3R-molybdenum diselenide; r2SCAN+D3(BJ); volume 20.5 Å³/atom
Cd$_2$Zr$_3$O$_8$ in C2/m, #12, [001] axis strained uniaxially by -0.8%; HSE06+BSE; refractive index at 589 nm with excitons 2.177